Computed values

| Compound | Case | Method | Remark | Work function (WF) of the surface with the adsorbed species [eV] |
|---|---|---|---|---|
| bare Ru(0001) slab | reacted HCOOH (split into CHO2 (on Ru) and H (on Ru)), coverage = 0.99/nm2 | r²SCAN on r²SCAN+rVV10 geometries | other products may be lower | 4.69 |
| Ir(111), with a quarter layer of O in fcc hollows (2×2) | reacted pyridine (split into C5H4N (on Ir and O) and H (on Ir)), coverage 0.98 per nm² | r²SCAN on r²SCAN+rVV10 geometries | other products may be lower | 4.66 |
| Mo(110) slab with a p(2×1) array of O adatoms in threefold-coordinated hollows (½ monolayer) | intact adsorbed HfI4, coverage = 0.89/nm2 | r²SCAN on r²SCAN+rVV10 geometries | - | 5.09 |